First-principles data

crystal	system	method	remark	Bader charge on the reacting Ru atom in the transition state [e]	Bader charge on the reacting C atom in the transition state [e]	Bader charge on the reacting H atom in the transition state [e]
clean (0001) surface of ruthenium	reaction Ru(EtCp)(dmpd) → C14H19Ru* + H* (by C-H scission; Ru(EtCp)(dmpd) = (2,4-dimethylpentadienyl)(ethylcyclopentadienyl)ruthenium) at a full inhibitor layer of butylphosphonic acid (bound by BuPO3H2 → PC4H10O3* + ½ H2; 5.7 per nm²), less one molecule per cell,, in-plane cell area 1.57 nm²	r2SCAN+rVV10	an unconfirmed saddle; the reference layer relaxed to a lower form	0.07	-0.09	-0.07